1T-PtSSe, sheet, layer count 2
functional: optB88-vdW
remark: doubtful
VBM depth below vacuum: 6.19 eV

Al6P2As3Sb(010) surface in Cm, thickness t = 18.2 Å
functional: PW91
VBM depth below vacuum: 5.08 eV

BiSbS3 in C2/m, sheet, 2 layers
functional: PBE+D3(BJ)
VBM depth below vacuum: 5.75 eV

cesium triiodide (CsI3) in Pnma, (001)-oriented surface, thickness t = 5.0 Å
functional: PBE
VBM depth below vacuum: 6.03 eV

boron nitride (BN) in P-6m2, sheet, layer count 4
functional: revPBE
remark: doubtful
VBM depth below vacuum: 5.77 eV

SnGeCr4Si2Se12, sheet
functional: LDA
remark: doubtful
VBM depth below vacuum: 5.80 eV

Sn2Ge2Se3S, sheet
functional: PBE0@PBE
remark: doubtful
VBM depth below vacuum: 5.25 eV

In5AlTe6, sheet
functional: LDA
remark: doubtful
VBM depth below vacuum: 5.54 eV